Task: estimate the r²SCAN result for Ag4 Cl5 Cu1 (R3m) (remark: doubtful: it relaxed to a cell whose proportions differ from the given one's by over 8%).
Answer: volume 24.4 Å³/atom

Task: estimate the vdW-DF3-opt1 result for S2 Se4 Sn2 Ta1 (Cm).
Answer: volume 24.8 Å³/atom